Al (Fm-3m) / PET-MAD-S 1.6 (machine-learned potential) / shear modulus (Hill average): 31.26 GPa / Young's modulus (Hill average): 83.38 GPa / elastic constant C11: 115.3 GPa / elastic constant C12: 67.55 GPa / elastic constant C44: 37.46 GPa [lab value: shear modulus = 26 GPa (typical value), Young's modulus = 72 GPa (fcc, 298 K), C11 = 108 GPa (fcc, single crystal, 298 K), C12 = 63 GPa (single crystal, 300 K), C44 = 28 GPa (single crystal, 300 K)]
InGaAl4N6 (Cm) / PET-OMAD-S+D3(BJ) (machine-learned potential) (remark: without LO-TO splitting) / highest zone-center phonon frequency: 772 cm⁻¹
LiSbTe2 (P-3m1), -1% uniaxial strain along [0001] / DFT-PBEsol / volume: 27.3 Å³ per atom
Cd8S5Se3 (Pm) / DFT (LDA) / lattice constant a: 6.766 Å / lattice constant b: 4.149 Å / lattice constant c: 14.38 Å / density: 5.333 g/cm³ / mean distance to the nearest neighbour: 2.519 Å / β of the conventional cell: 90.01 °
YSc4AlN6 (P4mm), +2% biaxial strain in the (001) plane / vdW-DF-C09 (remark: doubtful: the average over energy may be far from the value at the Fermi level itself, and can even change the other way) / density of states within about 0.4 eV of the Fermi level: 0.032 states/eV per atom
NiCuAl2 (P4/mmm) / revPBE / volume: 12.9 Å³ per atom
CdZn2SeTe2 (Cm), -2.4% biaxial strain in the (010) plane / DFT-PBEsol / mean electron effective mass: 0.08 electron masses
Mo2ReS5Se (P3m1) / PBE+D3(BJ) / lattice constant a: 3.189 Å / lattice constant c: 17.93 Å / density: 6.491 g/cm³ / mean distance to the nearest neighbour: 2.411 Å / shortest distance from Se to its first shell of neighbours: 2.519 Å / longest distance from Se to its first shell of neighbours: 2.519 Å
Li3FeN2 (Ibam) / LDA (VWN) / density of states within about 0.4 eV of the Fermi level: 0.425 states/eV per atom / spin polarisation near the Fermi level: -13.24 % / largest spin moment on one atom: 0.250 μB
Zn4S3Te (Cm), at 4 GPa / GLLB-SC / mean electron effective mass: 0.19 electron masses
Sn3Ge3N8 (R3) / PET-OMAD-S (machine-learned potential) / shear modulus (Hill average): 51.96 GPa / Young's modulus (Hill average): 137.4 GPa / elastic constant C11: 205.0 GPa / elastic constant C12: 81.42 GPa / elastic constant C13: 78.58 GPa / elastic constant C33: 281.5 GPa
RbNbS3 (Amm2) / DFT-PBEsol (remark: doubtful: the gap is so narrow that the bands may be crossed or inverted) / calculated band gap: 0.04 eV